First-principles data

Ti$_{3}$Ir intermetallic [Fm$\bar{3}$m, cubic] by DFT-LDA (remark: not the ground state; doubtful: it includes the strain energy of another functional's geometry) → E − E(Pm$\bar{3}$n) 69.54 meV per atom
bcc tantalum by RPA@r2SCAN → E − E(Pm$\bar{3}$n) -40.51 meV per atom